Compound	Symmetry	Theory	V/N [Å³/atom]
Th₃SbAs₃	P4̄, #81	r²SCAN+rVV10	26.2
ordered Ba₀.₄Ca₀.₆O	I4/mmm, #139	r²SCAN	18.2
NbIn5Al	P-62m	r²SCAN	23.6
Bi₃NbO₅	P1̄, #2	r²SCAN+rVV10	17.5